- amorphous InGaZnO4 generated with a cooling rate of 270 K/ps, O atom (bonded to 1 In and 2 Zn at 1.87 to 2.03 Å), defect-free, quenched sample 3: LAK on r2SCAN geometries (remark: such values missed their lab check; a learned potential made the glass; the sign means little, as η is near 1) ¹⁷O quadrupolar coupling constant C_Q 3.74 MHz